First-principles data

[DFT (PBEsol)] Bi2AlO4F in C2/m: effective mass of electrons = 0.71 m₀